{"compound": "Ba2Pd12Sn7", "space_group": "P-3", "method": "r2SCAN", "states at the Fermi level [per eV per atom]": 0.51}